DFT results

We ran rev-vdW-DF2 on CH3NC(CH3)NCH2 adsorbed on the Al/Rh-terminated RhAl(110) surface (remark: this method missed its lab check) and found that its Ead (negative = bound) is -2.60 eV and its formation energy relative to CH4(g), NH3(g) and H2(g) is 3.54 eV.
When hexane adsorbed on α-cristobalite SiO2(101) with 4.9 single silanols per nm² (molecularly adsorbed at 0.61 per nm²) is calculated with ωB97M-V//r2SCAN+rVV10 (remark: the same calculation in r2SCAN+rVV10 missed its lab check), the energy of adsorption, negative when adsorption is favorable is -0.54 eV.
We ran vdW-DF2 on MeNH2 adsorbed on bare Mo(110) (molecularly adsorbed at 0.89 per nm²) (remark: the same calculation in r2SCAN+rVV10 missed its lab check) and found that its energy of adsorption, negative when adsorption is favorable is -1.01 eV.
We ran rev-vdW-DF2//r2SCAN+rVV10 on SiH2(NEt2)2 adsorbed on bare Ge(100), with buckled dimers (p(2×2)) (molecularly adsorbed at 0.39 per nm²) (remark: the same calculation in r2SCAN+rVV10 missed its lab check) and found that its energy of adsorption, negative when adsorption is favorable is -1.21 eV.
We ran RPBE-D3//r2SCAN+rVV10 on CH4 adsorbed on fluorinated monoclinic HfO2(001), with 7.6 bridging F per nm² (coverage 0.95 per nm², intact) (remark: not checked against measurements; one of several forms of this termination; the surface is metastable, as it has a lower form) and found that its energy of adsorption, negative when adsorption is favorable is -0.19 eV.
When Si(OEt)4 adsorbed on bare MgO(100) (molecularly adsorbed at 0.71 per nm²) is calculated with r2SCAN+rVV10 (remark: not checked against measurements), the energy of adsorption, negative when adsorption is favorable is -2.18 eV.
We ran r2SCAN+rVV10//rev-vdW-DF2 on HCl adsorbed on the Rh(111) surface precovered with 6.0 × 10^14 I atoms/cm² (surface cell area 1.01 nm²) (remark: the same calculation in rev-vdW-DF2 missed its lab check on clean surfaces; the slab's lower magnetic state isn't used) and found that its Ead (negative = bound) is -0.45 eV.
We ran rev-vdW-DF2 on CF on NH-terminated TiN(111), with 1 ML NH in the next-layer N sites (molecularly adsorbed at 1.08 per nm²) (remark: not checked against measurements; an idealized termination; at best metastable, as a reacted form is lower in r2SCAN+rVV10; a bond of the surface opens) and found that its energy of adsorption, negative when adsorption is favorable is -2.98 eV.